First-principles data

We ran RPBE//rev-vdW-DF2 on CN* → C* + N* on Mo(321) (remark: not checked against measurements) and found that its ΔE<sub>rxn</sub> (species adsorbed separately) is -0.24 eV.
We ran rev-vdW-DF2//r²SCAN+rVV10 on the reaction O-H* + HfCl4 → O-HfCl3* + HCl on amorphous SiO<sub>2</sub> surface with an OH density of 4.1 nm⁻² (1.45 nm² cell) (remark: not checked against measurements; one patch of a glass that a learned potential made; the slab has a lower form) and found that its reaction energy from the separated reactants to the adsorbed products is -0.82 eV, its reaction energy from the separated reactants to the separated products is -0.43 eV and its energy required to desorb the gaseous product is 0.40 eV.